DFT results

Q: What does r2SCAN meta-GGA give for a neutral Mg vacancy (8-fold site) in Mg4Sc5Au (space group P4/mmm) (40-atom cell)?
A: The mean outward NN displacement Δr around the defect is -0.143 Å and the largest displacement of a host atom is 0.146 Å.